Calculated properties

| formula | symmetry | system | functional | remark | result |
|---|---|---|---|---|---|
| rearranged bare C54-TiSi2(001) carrying 0.6 adsorbed S per nm² | - | in-plane supercell area: 1.57 nm2 | r²SCAN+rVV10 | a rebuilt layer, which a real surface needn't reach; from a provisional projection | ⟨ICOHP⟩ of intact Ti–Si back bonds, before modification, surface Ti sites taking up 1 added S -1.97 eV; mean ICOHP per intact Ti–Si back bond in the modified surface, surface Ti carrying 1 added S -2.01 eV |
| monoclinic zirconium(IV) oxide | - | complex formed by a Hf atom occupying a Zr lattice site and a La atom occupying a Zr lattice site, charge 0, spin 1/2, about C1 symmetry, nucleus: Hf with 7 O at 2.02 to 2.50 Å, part of the defect, 2.04 Å from the atom with the most spin | r²SCAN on HSE06 geometries | a lower, rearranged state exists | atomic spin population (Voronoi partitioning) -0.013 electrons |
| corundum (aluminum(III) oxide) | - | complex formed by a C atom occupying an Al lattice site and a Hf atom occupying an Al lattice site, charge +2, atom: Hf with 6 O at 2.02 to 2.06 Å, part of the defect | PBEsol ΔSCF on r²SCAN geometries | such values missed their lab check, which had only other elements; the frozen core may make Hf's shifts 10 to 20% too large | Hf 4f binding energy minus that of hafnium substituting for aluminum in charge state +1 -0.42 eV |
| Si3N4 on polar-face GaN | - | N atom (bonded to 3 Si at 1.79 to 1.82 Å; 2.3 Å from the defect's centre; 4.8 Å into the amorphous Si3N4 from the interface at the Ga face (0001) of GaN) at an N vacancy (charge +1; 3.7 Å into the amorphous Si3N4 from the interface at the Ga face (0001) of GaN) in a stack | HSE06 ΔSCF | atoms' shifts narrowly missed their lab check; one small model of the interface; includes a wider rearrangement of the stack; a lower structure may be missing | N 1s core-level shift (CLS) referenced to the same atom in the defect-free cell 0.58 eV |
| surface reaction NH3* → NH2* + H* over Mo(110) in the presence of 2.3 adsorbed acac groups per nm² | - | 1.75 nm² cell, acac: acetylacetonate | harmonic transition-state theory on rev-vdW-DF2 | this method missed its lab check on clean surfaces' barriers; the layer has a lower arrangement that the search missed | lg(k_fwd/s⁻¹) at 200 °C 6.2; lg(k_fwd/s⁻¹) at 300 °C 7.4; lg(k_fwd/s⁻¹) at 400 °C 8.2 |
| α-cristobalite SiO2(101) surface with 4.9 single silanol groups/nm² | - | reaction O-Zr(NEtMe)3* + NH2 → O-Zr(NEtMe)2(NMeCHMe)* + NH3 (hydrogen abstraction by a radical; following O-H* + Zr(NEtMe)4 → O-Zr(NEtMe)3* + HNEtMe; the grafted Zr is bonded to one O and one OH of the surface), computational cell spanning 1.63 nm^2 | HSE06-D3(BJ)//r²SCAN+rVV10 | not checked against measurements | E_rxn (non-interacting reactants to non-interacting products) -0.80 eV; reaction energy from separated reactants to separated products at the most favorable site found -0.96 eV; ΔE (separated reactants → adsorbed products, before desorption) -1.00 eV; energy of desorption of the volatile reaction product 0.20 eV |
| amorphous Ga2O3 | - | O atom (bonded to 3 Ga at 1.84 to 1.93 Å), defect-free, quenched sample 5 | r2SCAN | such values missed their lab check; a learned potential made the glass | C_Q (e²qQ/h) of ¹⁷O 6.21 MHz; quadrupole asymmetry parameter η 0.33 |
| gaseous Mo(PH3) | - | name: (phosphine)molybdenum | B2GP-PLYP-D3(BJ)//ωB97X-D3(BJ) | not checked against measurements; a species has a lower, rearranged form | EA (adiabatic, anion made up of loosely associated fragments) 0.45 eV |
| gas-phase abstraction Ti(N(CH3)2)2Cl2 + O → Ti(CH3NCH2)(N(CH3)2)Cl2 + OH | - | - | r²SCAN-D4//ωB97X-D3(BJ) | the same calculation in ωB97M-V missed its lab check on transition metals' reaction enthalpies | enthalpy of reaction at 298 K -81.8 kJ/mol |
| dissociation of adsorbed C2H5 into adsorbed CH3CH and H on Rh(100) | - | - | harmonic transition-state theory on optB88-vdW//rev-vdW-DF2 | the same calculation in rev-vdW-DF2 missed its lab check on barriers | lg(k_fwd/s⁻¹) at 200 °C 10.7; lg(k_fwd/s⁻¹) at 300 °C 11.1; lg(k_fwd/s⁻¹) at 400 °C 11.4; log10 of the backward rate constant in site⁻¹ s⁻¹ at 300 °C and unit coverages 8.1 |
| amorphous In-Ga-Zn oxide (In:Ga:Zn = 5:1:6) | - | O atom (bonded to 1 In and 3 Zn; 3.04 Å from the defect) at an O vacancy (charge +2; the missing O was bonded to 4 Zn; nearest metals Zn at 2.5 Å, Zn at 2.6 Å, Zn at 2.6 Å, Zn at 2.9 Å and Zn at 3.0 Å) | r2SCAN | such values missed their lab check; a learned potential made the glass | C_Q (e²qQ/h) of ¹⁷O -2.12 MHz; quadrupole asymmetry parameter η 0.80 |
| Nb monomer on Cu(100) | - | - | r²SCAN+rVV10 | - | d_min(adatom–Cu) at the saddle point of the lowest-energy hopping path 2.41 Å; saddle-point height over the outermost atom of the clean surface, lowest-energy hopping path 1.85 Å; Bader charge at the saddle point for the most favorable hop 0.61 e; Hirshfeld spin moment (absolute value) of the diffusing adatom at the top of the lowest hopping barrier 2.80 Bohr magnetons |
| MgZn7Se8 | F-43m | Hf on Mg's site, an ordered alloy | HSE06 | - | PL band width W(300 K) for hole capture by the +1 state 0.31 eV |
| gas-phase dissociation MnCp(CO)2(CNMe) → MnCp(CO)2 + CNMe | - | CNMe: methyl isocyanide | B2GP-PLYP-D3(BJ)//ωB97X-D3(BJ) | not checked against measurements; the double hybrid and the other functionals disagree; a ground state's spin is unsure; spin-contaminated | BDE(0 K) 3.23 eV |
| gas-phase protolysis Cu(acac)2 + (CH3)3CNH2 → Cu((CH3)3CNH)(acac) + Hacac | - | Hacac: acetylacetone (enol), acac: acetylacetonate | ωB97X-D3(BJ) | - | internuclear separation of the reacting Cu–O bond in the first reactant 1.92 Å; Mayer's bond order for the reacting copper-oxygen bond in the first-listed reactant 1.16; net charge on the Cu atom in reactant 1 by Hirshfeld partitioning 0.65 e; length of the hydrogen–nitrogen bond that reacts in the second reactant 1.02 Å; Mayer bond order in reactant 2 of the H–N bond involved in the reaction 0.99 |
| AlN (aluminium nitride) | - | Sb atom occupying a N lattice site, charge +1, spin 1/2, about C3v symmetry, nucleus: Al with 4 N at 1.85 to 1.95 Å and 1 Al at 2.61 Å, 4.73 Å from the atom with the most spin, mean of 3 alike | HSE06 | the sign means little, as η is near 1 | ²⁷Al CQ -7.28 MHz; η 0.97 |
| 2H-MoS2 (P63/mmc) with P on 1.56% of the S sites (5.8×10²⁰ cm⁻³) | - | bulk layered crystal, periodic array of neutral dopants, at the undoped r2SCAN+rVV10 lattice, no spin-orbit coupling | HSE06 on r²SCAN+rVV10 geometries | this method missed its lab check | conductivity effective mass along c for the undoped host with rigid bands at the same hole concentration 1.02 m_e; hole optical effective mass perpendicular to c from the rigid bands of the pristine host at equal carrier density 0.711 m_e |
| product complex of the gas-phase ligand exchange Ta((CH3)3CN)(N(CH3)2)3 + SiH(CH3)3 → TaH((CH3)3CN)(N(CH3)2)2 + Si(CH3)3(N(CH3)2) | - | spin multiplicity 1 | ωB97X-D3(BJ) | - | silicon–nitrogen distance for the bond that the reaction forms 1.81 Å; Si-N Mayer bond order (bond formed by the reaction) 0.83 |
| Ti5Si3 | P63/mcm | Sb on Ti's site, the lowest of the inequivalent sites | RPBE on r²SCAN geometries | not checked against measurements | solution energy of Sb relative to bulk Sb and bulk Ti 2.71 eV |
| 2H-tungsten(IV) selenide | P6_3/mmc | complex formed by a Mo atom occupying a W lattice site and an interstitial H atom, 2H polytype, at the measured lattice, charge +1, atom: W with 1 H at 1.91 Å and 6 Se at 2.52 to 2.55 Å, 1.9 Å from the defect | r2SCAN | - | net Bader charge on W in the ground state 1.17 e; defect-induced change in the Bader charge on tungsten 0.09 e |
| amorphous multicomponent oxide with In, Ga and Zn cations in a mole ratio of 3:1:1 | - | O atom (neighbours Ga at 1.84 Å (which has 4 O), Ga at 1.86 Å (4 O), In at 2.13 Å (5 O); 2.41 Å from the defect) at an O vacancy (charge +2; the missing O was bonded to 2 In and 1 Ga; nearest metals Ga at 2.1 Å, In at 2.2 Å, In at 2.3 Å, In at 3.1 Å and Zn at 3.4 Å) | LAK with a full core hole on r²SCAN geometries | such values missed their lab check; a learned potential made the glass | O K-edge XAS onset shift vs. the same atom in the defect-free structure 0.32 eV; E_centroid(with defect) − E_centroid(without defect) for the same atom's O K-edge absorption -0.10 eV |
| manganese on Si sites in the tetragonal MoSi2(110) / Ta-terminated WC-type TaN(0001) coincidence interface | - | solute occupying the most compressed Si site, one per 0.71 nm², surface cells matched 4:9, rotated by 0.1°, TaN strained 2.8% and 2.5% | r2SCAN | not checked against measurements; an idealized interface, with no sites tried inside the TaN | energy change on moving the solute from a substitutional site in bulk MoSi2 to the segregation site -0.19 eV |
| a-Ga-Zn-O (cation ratio Ga:Zn = 2:1) | - | Ga atom (bonded to 4 O; 3.02 Å from the defect) at an O vacancy holding one H (charge +1; as H on metal; the missing O was bonded to 3 Ga; nearest metals Ga at 1.7 Å, Ga at 2.1 Å, Ga at 3.0 Å, Ga at 3.0 Å and Zn at 3.1 Å) | HSE06 on r²SCAN geometries | such values missed their lab check; a learned potential made the glass | ⁷¹Ga NMR quadrupolar coupling parameter C_Q -14.3 MHz |
| unsupported (100) nanosheet comprising 3 cationic layers of t-Hf0.5Zr0.5O2 (P42/nmc) | - | pristine surface, alternating planes of hafnium and zirconium, indexed using lattice parameters 3.6, 3.6 and 5.2 Å | r²SCAN+rVV10 | not checked against measurements; the film left that phase as it relaxed, and what it became depends on the search | effective CN in cation plane 2, counted from the surface of higher vacuum energy 5.0; effective CN in cation plane 3, counted from the surface of higher vacuum energy 4.4 |